DFT results

crystal, case, theory, remark, stable charge with the Fermi level at the VBM of Si0.75Ge0.25 [e], stable charge with the Fermi level at the CBM of Si0.75Ge0.25 [e]
Co on Si's site near the interface of pseudomorphic Si0.75Ge0.25 on Si(001), "Si0.75Ge0.25 side of interface 1, depth 2.1 Å, 4 Si first neighbours", r2SCAN, one site in one model; shallow levels aren't counted, 0.00, -1
Au on Si's site with added H near the interface of SiO2 on Si0.75Ge0.25(001) strained to Si, 3.6 Å from interface 1 on the Si0.75Ge0.25 side, TASK, one site in one model; shallow levels aren't counted, 0.00, -2
interstitial H near the interface of HfO2/SiO2 on Si0.75Ge0.25(001) strained to Si, "1.4 Å into the amorphous SiO2 from interface 1, the upper (001) face of Si0.75Ge0.25 against SiO2, bonded to 2 Si at charge +1, bonded to 1 Si at charge -1", r2SCAN, one site in one model; shallow levels aren't counted; its rebonding leaves an atom further out short of a bond; its depth differs with its charge, 1, -1